First-principles data

Compound	Symmetry	Theory	ΔHf [eV/atom]
ordered MgHf0.75Ti0.25Rh2	Pm-3m	PBEsol	-0.80